[r²SCAN] CoNiGeSi (P21), (100) surface, 4.5 Å film (remark: doubtful: it includes the strain energy of another functional's geometry): surface energy γ = 1.40 J m-2
[GGA-PBE] rock-salt RbBr (Fm-3m), (001) surface, 10.2 Å film: surface energy γ = 0.09 J m-2
[r²SCAN] Na2ZnHfO4 (sodium zinc hafnium oxide) (C2/m, monoclinic), (010)-oriented surface, d_slab = 4.7 Å: surface energy γ = 1.82 J m-2
[SevenNet-0 (machine-learned potential)] ordered W0.5Mo0.5Si2(100) (C2/m, monoclinic), d_slab = 15.7 Å: surface energy γ = 1.16 J m-2
[PET-OMAD-S (machine-learned potential)] ordered Sb0.5PAs0.5Ga(100) (Imm2, orthorhombic), d_slab = 5.9 Å: surface energy γ = 0.78 J m-2
[r²SCAN] aluminum nitride (AlN), (10-10)-oriented surface, d_slab = 10.8 Å (remark: doubtful: it includes the strain energy of another functional's geometry): surface energy γ = 2.42 J m-2
[PET-MAD-S 1.6+D3(BJ) (machine-learned potential)] rock-salt strontia(110) (Fm-3m, cubic), d_slab = 3.6 Å: surface energy γ = 1.20 J m-2
[optB88-vdW] Li9Bi2Sb (Immm), (001) surface, 7.0 Å film (remark: doubtful: it includes the strain energy of another functional's geometry): surface energy γ = 0.69 J m-2
[GGA-PBE] rutile germanium oxide(101), d_slab = 9.7 Å (remark: doubtful: it includes the strain energy of another functional's geometry): surface energy γ = 1.41 J m-2
[LDA] TaWN2 (tantalum tungsten nitride) (P-6m2, hexagonal), (11-20)-oriented surface, d_slab = 7.3 Å (remark: doubtful: it includes the strain energy of another functional's geometry): surface energy γ = 2.86 J m-2
[GGA-PBEsol] ZrWC2 (zirconium tungsten carbide) (P-6m2, hexagonal), (11-20)-oriented surface, d_slab = 6.1 Å: surface energy γ = 2.69 J m-2
[GGA-PBEsol] CoPtGeSi (P21), (100) surface, 4.8 Å film (remark: doubtful: it includes the strain energy of another functional's geometry): surface energy γ = 0.99 J m-2
[PET-OMAD-S (machine-learned potential)] chalcopyrite copper gallium selenide(110), d_slab = 3.9 Å: surface energy γ = 0.35 J m-2
[SevenNet-l3i5 (machine-learned potential)] Na2LiN3O6 (Imm2), (010) surface, 15.4 Å film: surface energy γ = 0.19 J m-2
[GGA-PBE] copper chromium disulfide (CuCrS2) (R3m, rhombohedral), (11-20)-oriented surface, d_slab = 6.9 Å (remark: doubtful: it includes the strain energy of another functional's geometry): surface energy γ = 0.70 J m-2
[LDA] aluminum (Al), (111)-oriented surface, d_slab = 13.8 Å (remark: doubtful: it includes the strain energy of another functional's geometry): surface energy γ = 1.00 J m-2 [expt.: Al (Fm-3m): mean surface energy 0.98 J/m² (solid-vapor surface)]
[r²SCAN] Hf2TiC3 (I4/mmm), (110) surface, 11.3 Å film: surface energy γ = 1.75 J m-2
[r²SCAN] NbSiAs(100) (P4/nmm, tetragonal), d_slab = 10.5 Å (remark: doubtful: it includes the strain energy of another functional's geometry): surface energy γ = 1.96 J m-2
[optB86b-vdW] CaGaGeH(11-20) (P3m1, trigonal), d_slab = 6.2 Å (remark: doubtful: it includes the strain energy of another functional's geometry): surface energy γ = 0.95 J m-2
[PBE+D3] gallium(III) phosphide (GaP), (110)-oriented surface, d_slab = 9.6 Å (remark: doubtful: it includes the strain energy of another functional's geometry): surface energy γ = 0.97 J m-2 [expt.: surface energy 1.9 J/m² (zinc-blende, (110) face)]
[LDA] ZrTiN (zirconium titanium nitride) (Cmmm, orthorhombic), (010)-oriented surface, d_slab = 3.8 Å (remark: doubtful: it includes the strain energy of another functional's geometry): surface energy γ = 2.67 J m-2
[PET-MAD-S 1.6 (machine-learned potential)] MnP-type platinum monogermanide(001), d_slab = 12.1 Å: surface energy γ = 1.15 J m-2
[LDA] NaSnP (sodium tin phosphide) (P6_3mc, hexagonal), (11-20)-oriented surface, d_slab = 7.7 Å: surface energy γ = 0.67 J m-2
[GGA-PBEsol] cubic cerium(IV) oxide(111), d_slab = 6.3 Å (remark: doubtful: it includes the strain energy of another functional's geometry): surface energy γ = 0.86 J m-2 [expt.: CeO2 (Fm-3m): mean surface energy 0.86 J/m² (surface enthalpy, hydrated surface, averaged over facets, calorimetry on nanoparticles)]